First-principles data

Task: estimate the DFT (LDA) result for ordered AlAs0.5P0.5 [R-3m, #166].
Answer: elastic stiffness constant C13 74.64 GPa, elastic stiffness constant C33 153.1 GPa, elastic stiffness constant C44 59.47 GPa, Poisson's ratio (Voigt–Reuss–Hill average) 0.289, polycrystalline P-wave velocity 6.491 km/s and vt (polycrystal) 3.535 km/s

Task: estimate the DFT-PBEsol result for NiTe [P63/mmc, #194] (on the lattice of PdTe).
Answer: elastic stiffness constant C13 21.97 GPa, elastic stiffness constant C33 73.23 GPa, elastic stiffness constant C44 8.16 GPa, maximum atom-resolved spin moment 0.000 μ_B, Poisson's ratio (Voigt–Reuss–Hill average) 0.364 and polycrystalline P-wave velocity 2.913 km/s